DFT results

When Ge2 O6 Si1 [#136] is calculated with hybrid DFT (HSE06), the calculated E_gap is 4.8 eV.
We ran DFT (r2SCAN) on Fe9Ga7 intermetallic [#65] and found that its cell volume per atom is 13 Å³ per atom.